We ran r2SCAN on CuAl2AsSe2 in I-4m2 and found that its volume is 22.0 Å^3/atom.
When Pd3 Sc2 Y1 in No. 123 is calculated with r2SCAN, the shear modulus G is 37.0 GPa, the Young's modulus is 100 GPa, the Poisson's coefficient ν is 0.35, the ρ_calc is 7.25 g/cc, the bulk modulus is 112 GPa and the elastic anisotropy index Aᵁ is 0.02.
When As1 La4 Se2 Si1 in No. 10 is calculated with r2SCAN+rVV10, the ε″ (interband, 3 eV) is 7.6 and the ε″ (interband, 5 eV) is 7.7.
We ran r2SCAN on Ir1 Ni1 Sr1 Zn1 in No. 160 and found that its Bader volume averaged over Sr sites is 20.1 Å³, its Bader volume averaged over Ni sites is 16.3 Å³, its Bader volume averaged over Ir sites is 28.3 Å³ and its Bader volume averaged over Zn sites is 16.2 Å³.
When V2GaAl2 in C2/c is calculated with r2SCAN, the elastic stiffness C44 is 28.9 GPa, the elastic stiffness C55 is 84.3 GPa, the elastic stiffness C66 is 57.8 GPa, the elastic stiffness C15 is -16.7 GPa, the elastic stiffness C25 is 2.8 GPa and the elastic stiffness C35 is 15.3 GPa.
We ran r2SCAN+rVV10 on As1 La4 Sn1 Te2 in No. 10 and found that its Bader volume averaged over La sites is 24.5 Å³, its Bader volume averaged over Sn sites is 43.2 Å³, its Bader volume averaged over As sites is 37.6 Å³ and its Bader volume averaged over Te sites is 43.6 Å³.
We ran r2SCAN+U on O8 Sr1 V3 in No. 12 and found that its hole mass 8° off the c-axis is 4.2 m0, its m*h,b is 20 m0 and its hole effective mass at 8° from the normal to the bc plane is 41 m0.
When Pd8 W1 in No. 139 is calculated with r2SCAN, the electric field gradient Vzz at W is -3.02 ×10²¹ V/m² and the EFG asymmetry (W) is 0.00.